DFT results

With transition-state theory on r2SCAN+rVV10, we obtain for the reaction O-H* + HfCp(NMe2)3 → O-Hf(C5H5)(NMe2)2* + HNMe2 (HfCp(NMe2)3 = (cyclopentadienyl)tris(dimethylamido)hafnium) at a full inhibitor layer of octylphosphonic acid (bound by OctPO3H2 + OH* → PC8H17O3* + H* + H2O; 5.0 per nm²) on amorphous HfO2 with 6.7 OH per nm² (1.19 nm² cell, gas at 10 Pa) (remark: not checked against measurements; a structure isn't fully relaxed; from a constrained structure, not a true saddle; one patch of a glass that a learned potential made; the final products' energy is unknown; the reference layer relaxed to a lower form; with estimated vibrations) a base-10 logarithm of the per-site net rate in s⁻¹ at 150 °C, assuming no competing reactions of -210.0, a base-10 logarithm of the per-site net rate in s⁻¹ at 250 °C, assuming no competing reactions of -171.2 and a base-10 logarithm of the per-site net rate in s⁻¹ at 350 °C, assuming no competing reactions of -144.9. Calculations on the reaction O-H* + SiH2I2 → O-SiHI2* + H2 at a full inhibitor layer of (dimethylamino)trimethylsilane (bound by SiMe3(NMe2) + H* → SiC3H9* + C2H7N; 2.8 per nm²) on amorphous SiO2 with 4.1 OH per nm² (1.45 nm² cell, gas at 10 Pa) with transition-state theory on HSE06-D3(BJ)//r2SCAN+rVV10 (remark: not checked against measurements; one patch of a glass that a learned potential made; the slab has a lower form; with estimated vibrations) yield a decadic logarithm of the rate coefficient in s⁻¹ for reaction out of the adsorbed state at 400 °C of -4.6. With rev-vdW-DF2//r2SCAN+rVV10, we obtain for the reaction C2F3O2* + H2 → CF3COOH + H* at a full inhibitor layer of CF3COOH (bound by CF3COOH → C2O2F3* + ½ H2; 5.6 per nm²) on clean (100)-oriented TiN surface (simulation cell cross-section 1.78 nm²) (remark: r2SCAN+rVV10 missed its lab check on layers' densities and losses; a higher saddle may lie on the way) an activation barrier from the adsorbed state of 1.62 eV and a transition-state energy relative to the separated reactants of 1.59 eV. Calculations on the reaction Hf(NMe2)4 → C8H23HfN4* + H* (by C-H scission; Hf(NMe2)4 = tetrakis(dimethylamido)hafnium) at a full inhibitor layer of (dimethylamino)trimethylsilane (bound by SiMe3(NMe2) → SiC5H14N* + ½ H2; 2.2 per nm²) on clean Ru(10-10) (simulation cell cross-section 0.92 nm²) with rev-vdW-DF2//r2SCAN+rVV10 (remark: not checked against measurements; its electronic state is in doubt; r2SCAN+rVV10's magnetism here may be an artefact) yield a transition-state energy relative to the separated reactants of -0.07 eV, a ΔE_TS = E_TS(with inhibitor) − E_TS(without inhibitor), best site on each surface of 3.78 eV and a reaction energy before product desorption, relative to the separated reactants of -0.37 eV.